diamond cubic Si in Fd-3m, Ga on Si's site next to a vacancy of Si, charge 0, spin 1/2, about Cs symmetry, nucleus: Si with 4 Si at 2.35 to 2.36 Å, 3.83 Å from the atom with the most spin, mean of 2 alike / r²SCAN on HSE06 geometries (remark: the isotropic part lacks core polarization) / isotropic part of the ²⁹Si hyperfine tensor: -30.0 MHz / ²⁹Si anisotropic HFCC A<sub>aniso</sub> (A∥ = A<sub>iso</sub> + 2A_aniso): -4.77 MHz